First-principles data

According to r2SCAN+rVV10 on rescaled rev-vdW-DF2 geometries, inward diffusion of P at the Si/Ti-terminated C54-TiSi2(131) surface (axes a < b < c, 1.4 P atoms/nm², from its most stable site up to 2.15 Å deep to that 2.15 to 4.3 Å deep) (remark: not checked against measurements; a host atom moved far off its site; metastable, as a structure with a displaced host atom lies over 1 eV lower; the saddle leads to a state with a displaced host atom; not the effective barrier, as the route passes a lower minimum that would trap the atom) has an ETS − EIS without zero-point energy of 0.24 eV. According to RPBE on rescaled rev-vdW-DF2 geometries, near-surface N out-diffusion in Ru(10-11) (the most weakly bound atom of an adsorbed layer of 4.5 N atoms/nm² (3 per cell), with the others left on the surface, from its most stable site 2.15 to 4.3 Å deep to that up to 2.15 Å deep) (remark: not checked against measurements; not the effective barrier, as the route passes a lower minimum that would trap the atom) has an ETS − EIS without zero-point energy of 1.11 eV. According to r2SCAN+rVV10 on rescaled rev-vdW-DF2 geometries, outward transport of phosphorus atoms at the NbSi₂ (10-12) facet terminated by silicon (1.0 P atoms/nm², from its most stable site 2.15 to 4.3 Å deep to that up to 2.15 Å deep) (remark: not checked against measurements; metastable, as a structure with a displaced host atom lies over 1 eV lower; the saddle leads to a state with a displaced host atom; not the effective barrier, as the route passes a lower minimum that would trap the atom) has an ETS − EIS without zero-point energy of 0.14 eV. According to RPBE on rescaled rev-vdW-DF2 geometries, outward transport of phosphorus atoms at the Al₃Ti (110) facet terminated by aluminum (1.4 P atoms/nm², from its most stable site up to 2.15 Å deep to that on the surface) (remark: not checked against measurements; a host atom moved far off its site; metastable, as a structure with a displaced host atom lies over 1 eV lower; the saddle leads to a state with a displaced host atom; not the effective barrier, as the route passes a lower minimum that would trap the atom) has an ETS − EIS without zero-point energy of 0.20 eV.